DFT results

According to r²SCAN+rVV10, olivine-type Mg2SiS4 has a calculated Eg (direct) of 3.41 eV.